First-principles data

When a neutral H interstitial in InGa3AsSb3 (R3m) (32-atom cell, from the pure elements) is calculated with optB88-vdW (remark: doubtful: it includes the strain energy of another functional's geometry), the E<sub>f</sub> is 1.26 eV.